Calculated properties

At the PET-MAD-S 1.6 (machine-learned potential) level, CGeLaZn2 (Cmcm) (+0.8% equibiaxial strain in (001)) shows a total energy per atom referenced to zero strain of 0.964 meV per atom and an average of the two in-plane principal stresses (tension taken as positive) of 1.114 GPa.
According to MACE-MPA-0 (machine-learned potential), NbPt3 (Pm-3m) (+0.75% uniaxial strain along [001]) has a total energy per atom referenced to zero strain of 0.510 meV per atom and a uniaxial stress σ (positive in tension) of 1.350 GPa.
At the PET-OMat-S (machine-learned potential) level, Sc2PtCu2 (I4/mmm) (-1.6% uniaxial strain along [110]) shows a total energy per atom referenced to zero strain of 2.182 meV per atom and a uniaxial stress σ (positive in tension) of -2.659 GPa.
According to r²SCAN, CrMo8 (I4/mmm) ((001) in-plane biaxial strain of +2%, no out-of-plane cell relaxation) (remark: doubtful) has a total energy per atom referenced to zero strain of 23.67 meV per atom.
At the rev-vdW-DF2 level, SnTe4Zr (Cmc2_1) (+0.75% axial strain in the [010] direction) shows a total energy per atom referenced to zero strain of 0.114 meV per atom and a uniaxial stress σ (positive in tension) of 0.168 GPa.
According to PET-OMat-S (machine-learned potential), Hg3S5Zn2 (I-4m2) (+1% axial strain in the [001] direction) has a total energy per atom referenced to zero strain of 0.270 meV per atom and a uniaxial stress σ (positive in tension) of 0.368 GPa.
According to GGA-PBEsol, CaSe4Sr3 (Pm-3m) ([110]–[001] shear strain: +2.25%) has a total energy per atom referenced to zero strain of 1.007 meV per atom and a shearing stress of 0.502 GPa.
At the MEAM (force field) level, V5Co (Cmmm) (-0.75% biaxial strain in the (001) plane) shows a total energy per atom referenced to zero strain of 1.047 meV per atom and an average of the two in-plane principal stresses (tension taken as positive) of -1.754 GPa.
At the rev-vdW-DF2 level, Hf2Zr2Se7Te (Pm) (-0.75% uniaxial strain along [100]) shows a total energy per atom referenced to zero strain of 0.445 meV per atom and a uniaxial stress σ (positive in tension) of -0.717 GPa.
According to PET-OMat-S (machine-learned potential), CrInO2 (C2/m) (+0.75% equibiaxial strain in (010)) has a total energy per atom referenced to zero strain of 1.441 meV per atom and an average of the two in-plane principal stresses (tension taken as positive) of 2.185 GPa.
According to r²SCAN, C4MoSiW2 (P3m1) ((0001) in-plane biaxial strain of -3%, no out-of-plane cell relaxation) (remark: doubtful) has a total energy per atom referenced to zero strain of 37.20 meV per atom.
According to r²SCAN, In3Ga3NP4As (P1) (+0.75% biaxial strain in the (010) plane) has a total energy per atom referenced to zero strain of 1.178 meV per atom and an average of the two in-plane principal stresses (tension taken as positive) of 1.168 GPa.
According to EAM (force field), AuCu7Pt (Imm2) (+2.4% equibiaxial strain in (100)) has a total energy per atom referenced to zero strain of 6.666 meV per atom and an average of the two in-plane principal stresses (tension taken as positive) of 3.477 GPa.
At the PET-OMAD-S (machine-learned potential) level, Al4Ba (I4/mmm) (+1.5% equibiaxial strain in (001)) shows a total energy per atom referenced to zero strain of 2.692 meV per atom and an average of the two in-plane principal stresses (tension taken as positive) of 1.113 GPa.
At the rigid-ion Morse (force field) level, Al2MgO4 spinel (Fd-3m) (+0.75% axial strain in the [111] direction) shows a total energy per atom referenced to zero strain of 0.501 meV per atom and a uniaxial stress σ (positive in tension) of 2.292 GPa.
According to PET-OMat-S+D3(BJ) (machine-learned potential), beta-quartz O2Si (+0.8% axial strain in the [0001] direction) has a total energy per atom referenced to zero strain of 0.306 meV per atom and a uniaxial stress σ (positive in tension) of 0.857 GPa.